Simulation summary

Crystal & Space group & System & Functional & Remark & Result \\
\hline
CuAu-I ordered InGaAs$_{2}$ & - & vacancy–vacancy defect pair (V$_{\mathrm{As}}$–V$_{\mathrm{Ga}}$), In and Ga in alternate (001) planes (the real alloy is mostly random), charge -2, atom: In with 3 As at 2.69 to 2.76 Å and 1 In at 3.02 Å, 2.1 Å from the defect & r2SCAN & the vacancy's electrons may be shared out unevenly & In Bader charge q (ground state) 0.52 e; Bader charge difference Δq of In (defective minus pristine crystal) -0.19 e \\
lone Ru adatom on Ru(0001) capped with one pseudomorphic Co monolayer & - & - & PBEsol & functionals disagree on its spin; the added element's arrangement is assumed & d$_{min}$(adatom–Co) at the saddle point of the lowest-energy hopping path 2.22 Å; h$_{TS}$ of the easiest hop (zero at the clean surface's outermost atom) 1.39 Å; net atomic charge from Bader analysis at the saddle of the easiest hop -0.16 e; absolute value of the Hirshfeld-projected spin moment on the adatom, easiest-hop TS 1.37 μ_B \\
2H-WSe2 & P63/mmc & B on Se's site & DD-RSH-CAM & - & distance between B and its nearest neighbor W in the 0 charge state 2.09 Å; B displacement from the ideal lattice site, charge state 0 0.78 Å; distance between B and its nearest neighbor W in the -1 charge state 2.12 Å; B displacement from the ideal lattice site, charge state -1 0.74 Å \\
5-layer stack of BN in Ab Bc Ab Bc Ab stacking & - & registry given bottom first, anions in caps & r2SCAN+rVV10 & not checked against measurements & areal binding energy per interlayer interface 21.54 meV Å⁻² \\
methylated amorphous SiO2 (a model of SiOCH), with 2.8 Si-CH3 and 1.4 OH per nm² & - & tricarbonyl(trimethylenemethane)ruthenium adsorbed on a full inhibitor layer of (dimethylamino)dimethyl(octyl)silane (bound by SiMe2(nOct)(NMe2) + H* → SiC10H23* + C2H7N; 0.7 per nm²), 1.45 nm² cell, gas at 10 Pa & transition-state theory on r2SCAN+rVV10 & not checked against measurements; one patch of a glass that a learned potential made; the slab may have a lower form; with estimated vibrations & log10(equilibrium coverage) of the molecularly adsorbed species at 250 °C, as a fraction of sites and with reactions neglected -9.4 \\
unsupported (100) nanosheet comprising 6 cationic layers of antipolar Pbca-HfO$_{2}$ & - & Miller indices referred to a 10.0 × 5.2 × 5.0 Å cell, 1 H$_{2}$O adsorbed per 26 Å² surface cell on each side & r2SCAN+rVV10 & the same calculation in HSE06 missed its lab check; sensitive to the arrangement of H; the k-mesh can miss a band edge & depth of the bulk valence band maximum below the average of the two surface vacuum levels 7.08 eV \\
diamond cubic Si & Fd-3m & S on Si's site next to interstitial O, charge +1, spin 1/2, about C1 symmetry, nucleus: Si with 4 Si at 2.35 to 2.36 Å, 5.78 Å from the atom with the most spin & HSE06 & - & ∫(ρ↑ − ρ↓) dV over the atom's Voronoi cell 0.019 electrons; s-projected spin magnetization within the atom's PAW sphere 0.003 electrons; site-projected net spin of p character (PAW sphere) 0.006 electrons \\
Ag impurity at the fcc Cu Σ9 (221)[1$\bar{1}$0] symmetric tilt GB & - & solute in place of Cu, solute density per area 2.61 nm⁻² & PBEsol + Landauer transport & the same calculation in r2SCAN missed its lab check on pure metals' clean boundaries & added area-specific resistance vs. the undoped boundary 0.011 fΩ m²; RA 0.256 fΩ m²; mean electron reflection probability 22.6 %; Landauer–Büttiker conductance per unit area 0.8826 ×10¹⁵ S/m² \\
Si$_{2}$N$_{2}$O & Cmc2$_{1}$ & F–vacancy defect pair (F$_{\mathrm{O}}$–V$_{\mathrm{N}}$), charge +1, spin 1/2, about C1 symmetry, nucleus: F with 1 Si at 1.66 Å, part of the defect, 3.23 Å from the atom with the most spin & HSE06 & this charge is never the stable one & ∫(ρ↑ − ρ↓) dV over the atom's Voronoi cell 0.018 electrons; s-projected spin magnetization within the atom's PAW sphere 0.001 electrons; site-projected net spin of p character (PAW sphere) 0.006 electrons \\
low-density amorphous InGaZnO$_{4}$ (5.24 g/cm³) & - & O atom (bonded to 3 In and 1 Zn; 3.89 Å from the defect) at an O vacancy (charge +2; the missing O was bonded to 1 In, 1 Ga and 1 Zn; nearest metals In at 2.6 Å, Zn at 2.9 Å and Zn at 3.4 Å) & HSE06 on r2SCAN geometries & such values missed their lab check; a learned potential made the glass; includes a lasting rearrangement of the glass & nuclear quadrupole coupling constant C_Q of ¹⁷O 4.58 MHz \\
diamond-cubic Ge & Fd$\bar{3}$m & Ga–vacancy defect pair (Ga$_{\mathrm{Ge}}$–V$_{\mathrm{Ge}}$), net magnetization 0 μB (q = -1), 1 μB (q = -2) & HSE06 & the spin is unsure; depends on the cell's size; such values missed their lab check & emission bandwidth at 0 K for electron capture by a center of charge -1 0.06 eV; free-to-bound emission linewidth at 0 K (hole capture in charge state -2) 0.03 eV \\
Mo & Im$\bar{3}$m & self-supporting film (orientation (111), thickness 2.28 nm), 25-layer slab & r2SCAN & this method missed its lab check on elements' work functions & Φ 4.00 eV \\
NiAl & Pm$\bar{3}$m & B diffusing interstitially, p(B$_{2}$H$_{6}$) = p(H$_{2}$) = 1 bar, assuming a dilute solution and no compound formation & PBEsol + harmonic transition-state theory on rescaled r2SCAN geometries and vibrations & not checked against measurements; one hop wasn't confirmed by a DFT saddle, so a barrier may be higher; a lower path may have been missed & common logarithm of the permeability coefficient in atoms per metre per second at 100 °C -11.1; common logarithm of the permeability coefficient in atoms per metre per second at 400 °C 5.8; common logarithm of the permeability coefficient in atoms per metre per second at 800 °C 13.8 \\
α-PbO2-type TiO2 with 3 Ce for Ti in 8 formula units & - & one quasi-random cell, stress-free, space group P1 & HSE06 on r2SCAN+rVV10 geometries & not checked against measurements; the α-PbO2-type cell is partly reconstructed; the α-PbO2-type cell's phonons weren't tested & calculated energy gap 3.48 eV \\
wet-chemical oxidation of the Ge-Ge bond in a Ge(GeH$_{3}$)F$_{2}$-GeH$_{3}$ cluster representing germanium by aqueous PAA (peracetic acid) & - & microsolvated by 3 additional H2O, c(etchant) = 1 mol/L, oxidation in multiple steps & PBE0-D3(BJ)/SMD//B3LYP-D4 & this method missed its lab check & Gibbs free energy of association of the separated reactants into the reactant complex at 25 °C 25.0 kJ mol⁻¹; ΔG of the adduct intermediate with respect to the separate reactants at 25 °C 43.5 kJ mol⁻¹; ΔG‡ of TS2 measured from the separated reactants at 25 °C (Ge–O formation with Ge–Ge and O–O scission) 96.1 kJ mol⁻¹; ΔG(separated reactants → product complex) at 25 °C -343.2 kJ mol⁻¹ \\
bulk In2O3 & Ia-3 & etch reaction 1/2 In2O3(s) + 3 HCl(g) + PMe3(g) → InCl3(PMe3)(g) + 1.5 H2O(g) & r2SCAN+rVV10 & the last uptake includes an O atom's return to its site & energy change of the overall reaction per etched atom -1.66 eV \\
gaseous Si(OMe)3⁺ & - & singlet, cation of: trimethoxosilicon & ωB97X-D3(BJ) & - & net Hirshfeld charge on the Si atom 0.83 e; Hirshfeld charge summed over the atoms of a single methoxo ligand 0.05 e \\
amorphous In-Ga-Zn-O (In:Ga:Zn = 5:1:6) & - & O atom (bonded to 2 In and 1 Zn; 2.85 Å from the defect) at an O vacancy holding one H (charge -1; as H on metal; the missing O was bonded to 1 In, 1 Ga and 1 Zn; nearest metals Ga at 1.6 Å, In at 2.2 Å, Zn at 2.9 Å, In at 3.3 Å and In at 3.5 Å) & r2SCAN & not checked against measurements; a learned potential made the glass; it may ionize in a larger cell; metals trap two of the electrons, and in HSE06 such forms are almost never as stable as charge +1; without the cell's charged background, about 0.2 eV higher per unit of positive charge; with the core hole its sign may differ & initial-state O 1s core-level binding energy shift relative to the O average in the defect-free film -0.27 eV; O 1s binding energy shift in the initial-state approximation, relative to the same atom without the defect 0.09 eV \\
amorphous Al$_{2}$O$_{3}$ with 7.2 OH per 100 Å² of surface & - & reaction Mo(cht)(CO)3 → Mo(cht)(CO)2* + CO (Mo(cht)(CO)3 = tricarbonyl(cycloheptatriene)molybdenum) at a full inhibitor layer of acetic acid (bound by AcOH + OH* → C2H3O2* + H2O; 5.4 per nm²), 1.11 nm² supercell, gas pressure 10 Pa & transition-state theory on ωB97M-V//r2SCAN+rVV10 & not checked against measurements; a surface atom is drawn up, over an unknown barrier; from a constrained structure, not a true saddle; one patch of a glass that a learned potential made; the final products' energy is unknown; the reference layer relaxed to a lower form; the slab has a lower form; with estimated vibrations & log₁₀ of the net reaction rate per surface site (s⁻¹) at 150 °C, side reactions ignored -34.7; log₁₀ of the net reaction rate per surface site (s⁻¹) at 250 °C, side reactions ignored -28.5; log₁₀ of the net reaction rate per surface site (s⁻¹) at 350 °C, side reactions ignored -24.3 \\
neutral Sn atom interacting with a neutral Hg atom in vacuum & - & lowest-energy state found, μ > 0 for Hg(δ+) polarity & scalar-relativistic r2SCAN & - & dipole moment at R = 0.4 Å -1.05 D; dipole moment at R = 0.45 Å 2.86 D; dipole moment at R = 0.5 Å 2.53 D; dipole moment at R = 0.6 Å -0.30 D; dipole moment at R = 0.7 Å -1.33 D; dipole moment at R = 0.8 Å -1.75 D \\
amorphous In-Ga-Zn-O (In:Ga:Zn = 1:1:2) & - & Zn atom (bonded to 4 O; to 5 O without the defect; 2.36 Å from the defect) at an O vacancy holding two H (charge 0; as two H on metals; the missing O was bonded to 1 In, 1 Ga and 2 Zn; nearest metals In at 1.9 Å, Zn at 2.4 Å, Zn at 2.4 Å, Ga at 2.7 Å and Zn at 3.4 Å) & HSE06 on r2SCAN geometries & such values missed their lab check; a learned potential made the glass; includes a lasting rearrangement of the glass & ⁶⁷Zn NQCC (C_Q) -24.0 MHz \\
2H-WS$_{2}$ & P6$_{3}$/mmc & W monovacancy, 2H polytype, at the measured lattice, charge 0, atom: S with 2 W at 2.34 to 2.39 Å, 2.4 Å from the defect & HSE06 ΔSCF on r2SCAN geometries & such values missed their lab check, which had only other elements & S 2p core-level shift (CLS) referenced to the ideal bulk crystal -1.16 eV \\
amorphous In-Ga-Zn-O (In:Ga:Zn = 4:1:1) & - & O atom (bonded to 3 In at 2.13 to 2.20 Å), quenched, defect-free, sample ID 4 & r2SCAN with semicore states & such values missed their lab check; a learned potential made the glass & nuclear quadrupole coupling constant C_Q of ¹⁷O 1.80 MHz \\
bare tetragonal W2N(001), of the β-Mo2N type & - & reaction MoO2Cl2 → MoO2Cl* + Cl*, 1.46 nm² periodic slab model & r2SCAN+rVV10 & the slab has a lower form & Bader net atomic charge of the reacting Mo at the saddle point 1.40 e; Bader net atomic charge of the reacting Cl at the saddle point -0.65 e \\
CO$_{2}$⁺ + H + 2e⁻ channel in electron ionization of gaseous O$_{2}$CH & - & parent molecule: the neutral radical of the formato ligand & CCSD(T)//ωB97X-D3(BJ) & not checked against measurements & thermochemical onset at 0 K 13.10 eV \\
elementary step Pt(PF$_{3}$)$_{2}$* → Pt(PF$_{3}$)* + PF$_{3}$* on Si-terminated PtSi(011) (b < a < c setting) & - & - & optB88-vdW//rev-vdW-DF2 & this method puts whole depositions too far uphill & energy change of the surface reaction, each species adsorbed on its own 0.64 eV \\
an isolated pair of neutral Ti and Zr atoms & - & lowest electronic state found, positive if the Zr end is positive & scalar-relativistic r2SCAN & - & dipole moment at R = 0.25 Å 1.87 D; dipole moment at R = 0.3 Å 1.20 D; dipole moment at R = 0.35 Å 0.93 D; dipole moment at R = 0.4 Å -0.11 D; dipole moment at R = 0.45 Å -0.92 D; dipole moment at R = 0.5 Å 1.65 D \\
the reaction acac* → CH3C(O)CC(CH3)O* + H* on Ir(211) & - & acac: acetylacetonate & harmonic transition-state theory on r2SCAN+rVV10//rev-vdW-DF2 & the same calculation in rev-vdW-DF2 missed its lab check on barriers & log10(k$_{f}$/s⁻¹) at 200 °C 8.1; log10(k$_{f}$/s⁻¹) at 300 °C 9.0; log10(k$_{f}$/s⁻¹) at 400 °C 9.7; log10 of the reverse rate constant in s⁻¹ at 300 °C, per site at unit coverages 4.2 \\
gaseous SiCl(OSiH3) & - & name: chloro(siloxo)silicon & ωB97M-V without VV10//ωB97X-D3(BJ) & - & total dipole moment 1.02 D \\
O vacancy with 2 added H atoms near the amorphous Al$_{2}$O$_{3}$/amorphous SiO$_{2}$ interface & - & at a depth of 2.1 Å in amorphous Al$_{2}$O$_{3}$ from interface 1 & HISS & one site in one model; not checked against measurements & total detachment energy of 2 H to free atoms at unchanged charge state +1 4.01 eV; total detachment energy of 2 H to free atoms at unchanged charge state 0 5.92 eV; binding energy of 2 H relative to free atoms (positive = bound), with the Fermi level at the conduction band minimum of amorphous Al$_{2}$O$_{3}$ 5.92 eV \\
zincblende GaSb & - & C on the Ga site, N$_{defect}$ = 1e20 cm^-3, charge state +1, free-carrier scattering omitted & HSE06 (partly with r2SCAN force constants) + T-matrix and Boltzmann transport & the same calculation in r2SCAN missed its lab check on dopants that give free carriers; the defect's scattering is probably a little low & lattice thermal conductivity at 300 K with defect scattering from force-constant changes only 29.8 W/(m K) \\
unsupported (100) thin film of brookite-phase TiO$_{2}$ with 6 cation layers & - & Miller indices referred to a 9.2 × 5.4 × 5.1 Å cell, 1 HCl adsorbed per 28 Å² surface cell on each side & PBEsol on r2SCAN+rVV10 geometries & not checked against measurements; sensitive to the arrangement of H & magnitude of the vacuum potential step across the slab 0.01 eV \\